First-principles data

[HISS] C_Si near the 4H-SiC(11-20)/SiO2 interface, 2.0 Å into the amorphous SiO2 from interface 2, at a site bonded to 1 C + 3 O (remark: one site in one model; one charge is only metastable; includes a wider rearrangement of the stack; its depth differs with its charge; the same calculation in HSE06 missed its lab check): transition level above valence band of 4H-SiC (+2/+1) = -0.15 eV
[HSE06] m-hafnium oxide, Cu–Lu defect pair (Cu_i–Lu_Hf), charge -1, spin 1/2, about C1 symmetry, nucleus: O with 4 Hf at 2.11 to 2.30 Å, 2.87 Å from the atom with the most spin (remark: this charge is never the stable one): net p spin on the atom (in its PAW sphere) = 0.032 electrons
[harmonic transition-state theory on r2SCAN+rVV10//rev-vdW-DF2] Rh(hfac)(CO)2* → Rh(hfac)(CO)* + CO* on Rh(111) + 7.6 H/nm², 1.57 nm² cell, hfac: hexafluoroacetylacetonate (remark: the same calculation in rev-vdW-DF2 missed its lab check on clean surfaces' barriers; the barrier may be too high, as the path starts above the reactants' lowest state; the slab's lower magnetic state isn't used; may be too fast, as any rise to the separated fragments isn't counted): log10 of the forward rate constant in s⁻¹ (200 °C) = 9.7, log10 of the forward rate constant in s⁻¹ (300 °C) = 10.2, log10 of the forward rate constant in s⁻¹ (400 °C) = 10.5, log10 of the reaction probability per collision from the gas (300 °C, if the layer doesn't block it) = 0.0
[r2SCAN] a-InGaO (In:Ga = 2:1), Ga atom (neighbours O at 1.83, 1.85 and 1.87 Å; nearest metal In at 3.09 Å; 1.83 Å from the defect) with the most spin in its sphere at an O vacancy (charge +1; the missing O was bonded to 2 In and 1 Ga; nearest metals Ga at 1.8 Å, In at 2.1 Å, In at 2.3 Å, In at 3.2 Å and Ga at 3.3 Å) (remark: not checked against measurements; a learned potential made the glass; the structure isn't a minimum in HSE06; it may ionize in a larger cell; this method's Ga and In couplings were 30 to 70% too small in two measured radicals; the isotropic part lacks core polarization; this form is never the stable one in HSE06): isotropic ⁶⁹Ga hyperfine coupling = 1485 MHz, principal ⁶⁹Ga hyperfine value (smallest in size) = 1443 MHz, principal ⁶⁹Ga hyperfine value (middle in size) = 1446 MHz, principal ⁶⁹Ga hyperfine value (largest in size) = 1567 MHz
[transition-state theory on HSE06-D3(BJ)//r2SCAN+rVV10 with a ωB97M-V cluster correction] amorphous Si3N4 substrate covered with NH2 at 4.3 per nm² and NH at 4.3 per nm², etch step (*N)3Si(NH2) + HF(g) → (*N)3SiF + NH3(g) (HF replacing NH2, with a neighbouring group of the surface as the proton's relay), at the Si that starts bonded to N at 1.72, N at 1.75, N at 1.77 and N at 1.77 Å, whose 1.72 Å bond breaks, 1.16 nm² cell (remark: r2SCAN+rVV10 missed its lab check on barriers; its edge-sharing tetrahedra may be unusually reactive; one patch of a glass that a learned potential made; one site of one small amorphous model; the surface is metastable, as it has a lower form; this method's largest rise lies between other states): log10 of the rate of crossing the barrier in s⁻¹ (from the gas at 1 Torr, per free site, 250 °C) = -2.9, log10 of the rate of crossing the barrier in s⁻¹ (from the gas at 1 Torr, per free site, 600 °C) = -1.1, log10 of the rate constant of crossing the barrier in s⁻¹ (from the adsorbed state, 25 °C) = -10.0, log10 of the rate constant of crossing the barrier in s⁻¹ (from the adsorbed state, 250 °C) = -0.6, log10 of the rate constant of crossing the barrier in s⁻¹ (from the adsorbed state, 600 °C) = 4.4
[PBEsol] pristine (0001) facet of alpha-Al2O3, band of the Al-O stretch of O bonded to two Al and Hf (mixed with the Al-O stretch of O bonded to three Al and Hf; one mode per cell) at the reacting site before the step HfCl3* → HfCl2* + Cl* (earlier: HfCl4 dissociates at its bond to Cl), 1.4 nm² cell (remark: such values missed their lab check in r2SCAN+rVV10; other bonds also changed, which the equation doesn't show; less sure, as it couples to atoms that were held): harmonic wavenumber = 723 cm-1
[PBEsol] Ruddlesden-Popper Ca5Ti4O13, stress-free, space group Cmc21, the ideal Ruddlesden-Popper cell's axes a ≤ b, single domain at 0 K and fixed strain (remark: the same calculation in r2SCAN+rVV10 missed its lab check; a very soft mode makes the permittivity uncertain along one axis; functionals disagree over twofold along one direction; the cell is polar, so this may be a frozen ferroelectric's response): lowest principal static permittivity = 43.8, middle principal static permittivity = 252, highest principal static permittivity = 620
[r2SCAN-D4//ωB97X-D3(BJ)] gas-phase dissociation MnCp(CO)2(N2) → MnCp(CO)2 + N2 (remark: not checked against measurements; the double hybrid and the other functionals disagree; a ground state's spin is unsure): bond dissociation energy at 0 K = 1.27 eV
[r2SCAN with HSE06 band edges] InAl3As4 in P-43m, interstitial N, an ordered alloy (remark: a lower state may be missing; such peaks were too low in GaN): emission peak if radiative (electron capture at charge 0) = 0.67 eV
[r2SCAN+rVV10] free-standing (101) slab of polar orthorhombic (Pca21) Hf0.5Zr0.5O2 with 8 cation layers, polar axis c, Hf and Zr in alternate planes, with 1 HCl taken up on each face per 37 Å² cell (remark: not checked against measurements; the bare film is only metastable; it may have no barrier to the lower form; sensitive to the arrangement of H; only metastable): change in ionisation energy from the bare film (from the bulk band edge, mean of both faces) = 1.43 eV
[PBEsol] monoclinic (P21/c) ZrO2 with Sn on 6.25% of the cation sites, clamped to the polar phase's (111) plane at +2% biaxial strain, in its own lowest orientation, one quasi-random Zr30Sn2O64 cell (remark: not checked against measurements): shortest edge of the pseudocubic cell = 4.961 Å, middle edge of the pseudocubic cell = 5.127 Å, longest edge of the pseudocubic cell = 5.328 Å
[r2SCAN+rVV10] initially bare rutile GeO2(110), after adsorbing 3.7 HCl per nm², 1.07 nm² cell (remark: from a provisional projection; sensitive to the slab's thickness): mean Cl-Ge ICOHP (added Cl bonded to 1 Ge) = -5.48 eV, mean Cl-Ge bond order ICOBI (added Cl bonded to 1 Ge) = 0.68
[PBEsol + Kubo-Greenwood] cubic Ta (tantalum) in #229, zinc atoms randomly occupying tantalum lattice sites, 3.0 per 100 lattice sites, atoms at rest, averaged over directions: residual resistivity = 15.4 μΩ cm, residual resistivity per defect concentration = 5.1 μΩ cm per % of sites
[r2SCAN+rVV10] monoclinic Bi1 Sb1 Te3 in #10, Nb replacing Bi, an ordered alloy (remark: the spin is unsure): unpaired electrons (charge +2) = 0.0, unpaired electrons (charge +1) = 1, unpaired electrons (charge 0) = 2, unpaired electrons (charge -1) = 3, local moment on the Nb atom (charge +1, in its PAW sphere) = 0.83 μB, local moment on the Nb atom (charge 0, in its PAW sphere) = 1.36 μB
[r2SCAN] hexagonal ZrB2 (zirconium diboride) in #191, F at an interstitial site, most stable site, F next to 3 Zr and 8 B: vibrational energy ħω of F in the fixed host (lowest of three modes) = 36 meV, vibrational energy ħω of F in the fixed host (middle of three modes) = 76 meV, vibrational energy ħω of F in the fixed host (highest of three modes) = 76 meV
[rev-vdW-DF2 on r2SCAN+rVV10 geometries] vitreous InGaZnO4, reaction Zn-O + NH3 → Zn-NH2 + H-O of one molecule with one Zn-O bond, at one 1.97 Å bond picked as typical, with the attacked Zn bonded to 5 O, and the leaving O to 1 Ga, 1 Zn and 1 In at angles of 99° and 126° to the bond (remark: the same calculation in r2SCAN+rVV10 missed its lab check on reaction energies; a learned potential made the glass; other bonds change too; the search is unsure in glasses with a metal; the attacked bond doesn't fully break): reaction energy (from the free gas and the empty glass, negative if favourable) = 1.75 eV
[r2SCAN+rVV10//rev-vdW-DF2] step HCl* → Cl* + H* on the Si-terminated NbSi2(10-12) surface with a Cl precoverage of 5.2 nm⁻², 1.53 nm² cell (remark: the same calculation in rev-vdW-DF2 missed its lab check on clean surfaces' barriers; the clean surface's value is doubtful): energy of the transition state less that on the clean surface, both relative to the gas = 0.17 eV
[one-shot HSE06 on r2SCAN+rVV10 orbitals and geometries] unsupported 6-cation-layer slab model of the rutile (P42/mnm) GeO2 (110) surface, 2×1 cell, bare, doped with 1 Si for Ge per 36 Å² cell, dopants in the outermost cation layer (remark: not checked against measurements; the k-mesh can miss a band edge): ionisation energy (face near the dopants) = 9.05 eV, ionisation energy (far face) = 8.93 eV, electron affinity (face near the dopants) = 5.83 eV, electron affinity (far face) = 5.70 eV, calculated band gap (counting any surface states) = 3.22 eV
[rev-vdW-DF2//r2SCAN+rVV10] Si(100) (2×1) surface with two H per dimer, one on each dimer atom, reaction Si-H* + NiCp2 → Si-Ni(C5H5)* + CpH (ligand exchange on a hydrogen-ended surface), 1.18 nm² cell (remark: not checked against measurements): adsorption energy before reaction (negative if bound) = -0.48 eV, reaction energy (from the separated reactants to the separated products) = -0.45 eV, reaction energy (from the separated reactants to the adsorbed products, before desorption) = -0.36 eV
[rev-vdW-DF2] CoAl(110) slab with one Ir atom substituted at the Co site 2.1 Å below its Al/Co-terminated surface: height of Ir above the clean surface's top atoms = -2.11 Å, displacement of Ir from the lattice site = 0.03 Å, distance from Ir to the nearest Al = 2.50 Å, distance from Ir to the nearest Co = 2.80 Å, Bader charge of Ir = -2.83 e, largest displacement of a host atom = 0.10 Å
[PBEsol on HSE06 geometries] hexagonal gallium nitride, Sc–Cd defect pair (Sc_Ga–Cd_Ga), charge 0, spin 1/2, about Cs symmetry, nucleus: Ga with 4 N at 1.93 to 1.95 Å, 1.95 Å from the atom with the most spin, mean of 2 alike: quadrupole coupling eQVzz/h of ⁶⁹Ga = 10.3 MHz, net spin on the atom (in its Voronoi cell) = -0.001 electrons
[ωB97X-D3(BJ)] an intermediate of the gas-phase ligand exchange VOCl3 + Al(N(CH3)2)3 → VO(N(CH3)2)Cl2 + Al(N(CH3)2)2Cl, singlet, with both the old and the new bonds: Al-Cl distance (bond that the reaction forms) = 2.23 Å, Al-Cl Mayer bond order (bond that the reaction forms) = 0.70
[HSE06 on r2SCAN geometries] amorphous In-Ga oxide (In:Ga = 1:1), In atom (with a share of the trapped electrons; neighbours O at 2.09, 2.11 and 2.14 Å; nearest metal In at 2.76 Å; 1.99 Å from the defect) at an O vacancy with one H 3.4 Å away (charge -1; as H on metal; the missing O was bonded to 3 In and 1 Ga; the metals nearest to the vacant site are In at 1.5 Å, In at 2.0 Å, Ga at 2.2 Å, In at 3.3 Å and Ga at 3.6 Å) (remark: such values missed their lab check, which had only other elements; a learned potential made the glass; metals trap two of the electrons, and in HSE06 such forms are almost never as stable as charge +1; the sign means little, as η is near 1): quadrupole coupling C_Q of ¹¹⁵In = 137 MHz, field-gradient asymmetry η = 0.99
[RPBE//r2SCAN+rVV10] CrF3(01-12) at its fivefold site, reaction Cr* + F* + Al(CH3)3(g) → Cr(CH3)* + AlF(CH3)2(g) at a top Cr atom (originally bonded to 5 F), 1.27 nm² cell (remark: not checked against measurements; its electronic state is in doubt): reaction energy of the ligand's uptake = -0.08 eV